| compound | case | method | mean length of its Co-Co bonds to the surface (before the kick) [Å] | Bader charge of the kicked Co (before the kick) [e] | mean Bader charge of the Co bonded to it (before the kick) [e] |
|---|---|---|---|---|---|
| clean Co(0001) | recoil ejection of Co from the surface, impulse to the outermost Co atom at 50° from the outward normal along a random open azimuth, 9 Co–Co bonds to the surface, 0.63 nm² surface cell at 0 K | DFT (r2SCAN) | 2.44 | -0.02 | -0.01 |